Q: What does HSE06 give for interstitial Ar in t-zirconia (atoms exchanged with reservoirs of the pure elements) (remark: a lower state may be missing; not checked against measurements)?
A: The formation energy for E$_{F}$ in the middle of the band gap is 7.47 eV, the ground-state defect charge for E$_{F}$ − E$_{V}$ = E$_{g}$/2 is 0.00 e, the E$_{form}$ at the VBM (q = +4) is -0.35 eV, the E$_{form}$ at the VBM (q = +2) is 2.90 eV, the E$_{form}$ at the VBM (q = 0) is 7.47 eV and the E$_{form}$ at the VBM (q = -1) is 12.85 eV.

Q: What does r2SCAN with HSE06 band edges give for Ga incorporated on the C sublattice in zinc-blende silicon carbide (atoms exchanged with reservoirs of the pure elements) (remark: not converged with the cell's size; not checked against measurements)?
A: The formation energy for E$_{F}$ in the middle of the band gap is 6.37 eV and the ground-state defect charge for E$_{F}$ − E$_{V}$ = E$_{g}$/2 is 1 e.

Q: What does r2SCAN with HSE06 band edges give for Sb on Hf's site in HfZrO4 in P21 (an ordered alloy, with the pure elements as reservoirs) (remark: not checked against measurements)?
A: The formation energy for E$_{F}$ in the middle of the band gap is 7.59 eV and the ground-state defect charge for E$_{F}$ − E$_{V}$ = E$_{g}$/2 is 1 e.

Task: estimate the HSE06 result for B incorporated on the N sublattice in alpha-silicon nitride in P31c, no. 159 (at the 2a Wyckoff position, CN = 3 (Si), d$_{avg}$ = 1.73 Å, Δμ$_{i}$ = 0 for all exchanged species, referenced to the pure elements) (remark: not checked against measurements).
Answer: formation energy for E$_{F}$ in the middle of the band gap 3.83 eV, ground-state defect charge for E$_{F}$ − E$_{V}$ = E$_{g}$/2 0.00 e, E$_{form}$ at the VBM (q = +1) 3.30 eV, E$_{form}$ at the VBM (q = 0) 3.83 eV, E$_{form}$ at the VBM (q = -1) 7.85 eV and E$_{form}$ at the VBM (q = -2) 12.69 eV

Task: estimate the rev-vdW-DF2 with HSE06 band edges result for interstitial Ti in monoclinic gallium oxide (atoms exchanged with reservoirs of the pure elements) (remark: a lower state may be missing; an unsure finite-size correction; not checked against measurements).
Answer: formation energy for E$_{F}$ in the middle of the band gap -3.21 eV and ground-state defect charge for E$_{F}$ − E$_{V}$ = E$_{g}$/2 4 e

Task: estimate the HSE06 result for Ce on Ge's site in zinc-blende GeSi in F-43m (with the pure elements as reservoirs) (remark: a hybrid suits this metal reservoir poorly; not checked against measurements).
Answer: formation energy for E$_{F}$ in the middle of the band gap 1.59 eV, ground-state defect charge for E$_{F}$ − E$_{V}$ = E$_{g}$/2 -1 e and E$_{form}$ at the VBM (q = -1) 2.14 eV

Task: estimate the HSE06 result for Zr on Sc's site in ScAl7N8 in Cm (an ordered alloy, with the pure elements as reservoirs) (remark: a hybrid suits this metal reservoir poorly; not checked against measurements).
Answer: formation energy for E$_{F}$ in the middle of the band gap 0.56 eV, ground-state defect charge for E$_{F}$ − E$_{V}$ = E$_{g}$/2 1 e, E$_{form}$ at the VBM (q = +1) -2.12 eV and E$_{form}$ at the VBM (q = 0) 2.68 eV

Q: What does rev-vdW-DF2 with HSE06 band edges give for interstitial Na in monoclinic As2Se3 in P21/c (with the pure elements as reservoirs) (remark: a lower state may be missing; not checked against measurements)?
A: The formation energy for E$_{F}$ in the middle of the band gap is -1.31 eV and the ground-state defect charge for E$_{F}$ − E$_{V}$ = E$_{g}$/2 is 1 e.

Q: What does rev-vdW-DF2 with HSE06 band edges give for vanadium incorporated on the Hf sublattice in m-hafnium oxide (atoms exchanged with reservoirs of the pure elements) (remark: not checked against measurements)?
A: The formation energy for E$_{F}$ in the middle of the band gap is 4.44 eV and the ground-state defect charge for E$_{F}$ − E$_{V}$ = E$_{g}$/2 is 0.00 e.

Q: What does r2SCAN+rVV10 with HSE06 band edges give for interstitial B in 3R-molybdenum disulfide (atoms exchanged with reservoirs of the pure elements) (remark: a lower state may be missing; not checked against measurements)?
A: The formation energy for E$_{F}$ in the middle of the band gap is 3.44 eV and the ground-state defect charge for E$_{F}$ − E$_{V}$ = E$_{g}$/2 is -1 e.

Q: What does rev-vdW-DF2 with HSE06 band edges give for Rh incorporated on the Al sublattice in zinc-blende aluminum arsenide in F-43m, no. 216 (atoms exchanged with reservoirs of the pure elements) (remark: not checked against measurements)?
A: The formation energy for E$_{F}$ in the middle of the band gap is 2.28 eV and the ground-state defect charge for E$_{F}$ − E$_{V}$ = E$_{g}$/2 is 0.00 e.

Q: What does HSE06 give for P incorporated on the Ga sublattice in ZnInGaO$_{4}$ (indium gallium zinc oxide) in R3m, no. 160 (atoms exchanged with reservoirs of the pure elements) (remark: not checked against measurements)?
A: The formation energy for E$_{F}$ in the middle of the band gap is -0.89 eV, the ground-state defect charge for E$_{F}$ − E$_{V}$ = E$_{g}$/2 is 2 e and the E$_{form}$ at the VBM (q = +2) is -3.93 eV.